DFT results

tetragonal bismuth oxyiodide by LDA => conduction-band effective mass 0.25 m_e
InSbSeTe2, 2D sheet, ε_biax = +1.5% in plane by PBE => conduction-band effective mass 0.31 m_e
CdZnMo2O8 in P2, under biaxial strain of -0.8% in the (100) plane by PBE => conduction-band effective mass 1.51 m_e
CsPbSnBr5 in Fmmm by LDA => conduction-band effective mass 0.42 m_e
orthorhombic ZnSiN2 in Pna21, +3% uniaxial strain along [010] by PBE => conduction-band effective mass 0.32 m_e
Sn2TiGeS4Se4 in C2, at the lattice parameters of Sn2SiGeS4Se4 by PBEsol => conduction-band effective mass 0.84 m_e
chalcopyrite-type LiPN2, under biaxial strain of -0.5% in the (001) plane by PBE => conduction-band effective mass 0.45 m_e
TiSn2Si3O12 in P2, under biaxial strain of +1% in the (100) plane by PBEsol => conduction-band effective mass 0.87 m_e
tetragonal strontium zirconate in I4/mcm by PBE => conduction-band effective mass 0.70 m_e
In2Al2As3Bi in Pm by r²SCAN => conduction-band effective mass 0.04 m_e
ScGe2TaO6 in Fm-3m by PBEsol => conduction-band effective mass 0.28 m_e
Al3GaS6 in R3 by r²SCAN => conduction-band effective mass 0.58 m_e